DFT results

Calculations on the ligand transfer F* + In(CH3)3 → CH3* + InF(CH3)2, which hands CH3 to a top Sc atom (originally bonded to 5 F) on fivefold site of ScF3(100) (1.62 nm² cell) with r2SCAN+rVV10 (remark: not checked against measurements; the product has a lower form) yield a reaction energy (from the separated reactants to the separated products) of 1.92 eV.
With r²SCAN, we obtain for Hf [#194] (in shear on (0001) along [2-1-10], other stresses relaxed) a strain normal to the plane (at 1.4% shear strain) of 0.0 %, a strain normal to the plane (at 3.5% shear strain) of 0.1 %, a strain normal to the plane (at 7% shear strain) of 0.2 %, a strain normal to the plane (at 10.5% shear strain) of 0.5 %, a strain normal to the plane (at 14% shear strain) of 0.8 % and a strain normal to the plane (at 17.5% shear strain) of 1.1 %.